Calculations on the protolytic ligand exchange Al(CH<sub>3</sub>CH(CH<sub>3</sub>)O)(CH<sub>3</sub>)<sub>2</sub> + PH<sub>3</sub> → Al(CH<sub>3</sub>CH(CH<sub>3</sub>)O)(CH<sub>3</sub>)(PH<sub>2</sub>) + CH<sub>4</sub> in the gas phase with ωB97X-D3(BJ) yield a Al-P distance (new bond in the first product) of 2.32 Å, a Al-P Mayer bond order (new bond in the first product) of 1.07, a Hirshfeld charge on the Al in the first product of 0.54 e, a H-C distance (new bond in the second product) of 1.10 Å and a H-C Mayer bond order (new bond in the second product) of 1.00.